- Cu replacing Si at a (101) twin boundary in NiSi (MnP-type), 1.98 at/nm² of solute: LAK + Landauer transport (remark: the same calculation in r2SCAN missed its lab check on pure metals' clean boundaries; a lower structure may exist; may not be converged) RA_doped − RA_clean 0.81 fΩ m², specific resistance 2.56 fΩ m², ⟨R⟩, average electron reflection probability 61.3 %, Landauer conductance per unit area 0.2396 ×10¹⁵ S/m²
- Sn at the (112̄2)[11̄00] symmetric tilt grain boundary in hcp Ru, sitting substitutionally on Ru positions, solute excess counted as 1.06 solute atoms per nm²: PBEsol + Landauer transport (remark: the same calculation in r2SCAN missed its lab check on pure metals' clean boundaries; may not be converged) RA_doped − RA_clean 0.108 fΩ m², specific resistance 0.502 fΩ m², ⟨R⟩, average electron reflection probability 45.6 %, Landauer conductance per unit area 0.9092 ×10¹⁵ S/m²
- magnesium-containing [11̄0] symmetric tilt boundary Σ11(113) in bcc molybdenum, sitting substitutionally on Mo positions, solute excess counted as 1.01 solute atoms per nm²: r2SCAN + Landauer transport (remark: this method missed its lab check on pure metals' clean boundaries; may not be converged; the boundary changed form in its last relaxation) RA_doped − RA_clean 0.030 fΩ m², specific resistance 0.888 fΩ m², ⟨R⟩, average electron reflection probability 52.0 %, Landauer conductance per unit area 0.5854 ×10¹⁵ S/m²
- Cu solute at the Σ5 (310)[001] STGB in bcc W, sitting substitutionally on W positions, solute excess counted as 1.26 solute atoms per nm²: PBEsol + Landauer transport (remark: the same calculation in r2SCAN missed its lab check on pure metals' clean boundaries; may not be converged) RA_doped − RA_clean 0.14 fΩ m², specific resistance 1.16 fΩ m², ⟨R⟩, average electron reflection probability 52.6 %, Landauer conductance per unit area 0.4514 ×10¹⁵ S/m²
- ruthenium at the symmetric [1̄11] tilt boundary Σ7 (321) of fcc copper, sitting substitutionally on Cu positions, solute excess counted as 1.05 solute atoms per nm²: r2SCAN + Landauer transport (remark: this method missed its lab check on pure metals' clean boundaries; what a magnetic solute adds depends strongly on the functional; the functionals differ on the solute's moment; may not be converged) RA_doped − RA_clean 0.164 fΩ m², specific resistance 0.321 fΩ m², ⟨R⟩, average electron reflection probability 26.8 %, Landauer conductance per unit area 0.8371 ×10¹⁵ S/m²
- Si occupying Al sites at a symmetric tilt boundary in CsCl-type NiAl (Σ = 5, boundary plane (210), tilt axis [001]), 2.73 at/nm² of solute: LAK + Landauer transport (remark: the same calculation in r2SCAN missed its lab check on pure metals' clean boundaries; may not be converged) RA_doped − RA_clean 0.061 fΩ m², specific resistance 0.912 fΩ m², ⟨R⟩, average electron reflection probability 48.1 %, Landauer conductance per unit area 0.5271 ×10¹⁵ S/m²
- Mo at the Σ3(112)[11̄0] symmetric tilt GB in fcc Rh, sitting substitutionally on Rh positions, solute excess counted as 1.41 solute atoms per nm²: LAK + Landauer transport (remark: the same calculation in r2SCAN missed its lab check on pure metals' clean boundaries; the solute hardly binds there; the solute's site lies off the boundary plane; may not be converged) RA_doped − RA_clean 0.041 fΩ m², specific resistance 0.388 fΩ m², ⟨R⟩, average electron reflection probability 47.5 %, Landauer conductance per unit area 1.225 ×10¹⁵ S/m²
- Ti at the Σ19 (331)[11̄0] symmetric tilt CSL boundary in fcc Al, sitting substitutionally on Al positions, solute excess counted as 1.15 solute atoms per nm²: LAK + Landauer transport (remark: the same calculation in r2SCAN missed its lab check on pure metals' clean boundaries; may not be converged) RA_doped − RA_clean 0.098 fΩ m², specific resistance 0.480 fΩ m², ⟨R⟩, average electron reflection probability 39.2 %, Landauer conductance per unit area 0.8169 ×10¹⁵ S/m²
- cobalt substituting for Sc at the Σ3 (112)[11̄0] symmetric tilt grain boundary in L1₂ Al₃Sc, 1.22 at/nm² of solute: LDA + Landauer transport (remark: the same calculation in r2SCAN missed its lab check on pure metals' clean boundaries; what a magnetic solute adds depends strongly on the functional; the functionals differ on the solute's moment; may not be converged; its magnetic state is unsure) RA_doped − RA_clean 0.22 fΩ m², specific resistance 1.95 fΩ m², ⟨R⟩, average electron reflection probability 52.4 %, Landauer conductance per unit area 0.2680 ×10¹⁵ S/m²